DFT results

## boron subarsenide (B<sub>6</sub>As), +1.5% [0001]/[11-20] shear strain
DFT-PBEsol results
remark: without LO-TO splitting
maximum zone-center phonon frequency (no LO-TO splitting): 1029 1/cm

## MgSn<sub>2</sub>Bi<sub>2</sub> in R-3m
AM05 results
remark: without LO-TO splitting
maximum zone-center phonon frequency (no LO-TO splitting): 163 1/cm

## LiCa2AlSe4 in I-4
DFT-PBEsol results
remark: without LO-TO splitting
maximum zone-center phonon frequency (no LO-TO splitting): 344 1/cm

## Hf<sub>2</sub>Cu<sub>2</sub>SnSiAs<sub>2</sub> in P-4m2
DFT-PBEsol results
remark: without LO-TO splitting
maximum zone-center phonon frequency (no LO-TO splitting): 332 1/cm

## Rh3IrAl4 in P4/mmm
DFT-HSE06 results
remark: without LO-TO splitting
maximum zone-center phonon frequency (no LO-TO splitting): 440 1/cm

## Nb<sub>3</sub>VO<sub>8</sub> in Pmmm
SevenNet-l3i5 (machine-learned potential) results
remark: without LO-TO splitting
maximum zone-center phonon frequency (no LO-TO splitting): 580 1/cm

## W3MoO12 in Pmmm
DFT-PBEsol results
remark: without LO-TO splitting
maximum zone-center phonon frequency (no LO-TO splitting): 1016 1/cm

## Nb<sub>3</sub>Cr in C2/m
DFT-PBEsol results
remark: without LO-TO splitting
maximum zone-center phonon frequency (no LO-TO splitting): 258 1/cm

## Sc<sub>2</sub>PSb in P6<sub>3</sub>/mmc
DFT-PBEsol results
remark: without LO-TO splitting
maximum zone-center phonon frequency (no LO-TO splitting): 316 1/cm

## HfSnSeTe<sub>3</sub> in Pm
rVV10 results
remark: without LO-TO splitting
maximum zone-center phonon frequency (no LO-TO splitting): 192 1/cm

## CoNiAl<sub>6</sub> in R3m
EAM (force field) results
remark: without LO-TO splitting
maximum zone-center phonon frequency (no LO-TO splitting): 302 1/cm

## CaZn<sub>2</sub>O<sub>3</sub> in Immm
DFT-PBEsol results
remark: without LO-TO splitting
maximum zone-center phonon frequency (no LO-TO splitting): 628 1/cm